Q: What does r2SCAN give for WAlGe [P3₂12, no. 153]?
A: The N(EF) with SOC is 0.55 per eV per atom.

Q: What does r2SCAN give for Zr₂MnRh [Fm3̄m, no. 225]?
A: The reflection dip wavelength λ_dip is 410 nm and the dip reflectivity R_dip is 40 %.

Task: estimate the r2SCAN result for Ag₅Al₃ [Pmm2, no. 25].
Answer: average Bader volume per Ag atom 19.1 Å3 and average Bader volume per Al atom 12.3 Å3

Task: estimate the r2SCAN+rVV10 result for Rb2LiDyBr6 [Fm-3m].
Answer: elastic shear modulus 12.4 GPa, Young's modulus of elasticity 31.4 GPa, Poisson's ratio 0.27, D_calc 4.27 g cm⁻³, bulk modulus B 22.8 GPa and universal anisotropy factor AU 0.03

Q: What does r2SCAN give for YAlO3 [R-3c]?
A: The electron effective mass mn* (density of states) is 3.4 m_e, the 300 K effective density of conduction-band states NC is 1.6e+20 cm^-3, the E_CB2 − E_CB1 is 0.00 eV, the effective mass of a hole (m*h) is 1.2 m_e, the mdh* is 1.7 m_e and the effective density of states at the valence band edge at 300 K is 5.5e+19 cm^-3.

Q: What does r2SCAN give for Sr2CuO2F2 [I4/mmm]?
A: The NN Cu–O separation is 1.92 Å and the NN Sr–F separation is 2.47 Å.

Q: What does r2SCAN give for Pd₃Ag₂Au₃ [Immm, no. 71]?
A: The real part of the dielectric constant at a wavelength of 633 nm is -6.8 and the imaginary permittivity ε″ at 633 nm is 15.

Q: What does r2SCAN+U give for NiFeNbO₄F₂ [Pm, no. 6]?
A: The bandgap pressure coefficient αP is -23.9 meV/GPa, the theoretical change in band gap per unit volumetric strain is 3.79 eV, the volume scaling exponent of the magnetic moment is 0.04 and the bulk modulus B is 159 GPa.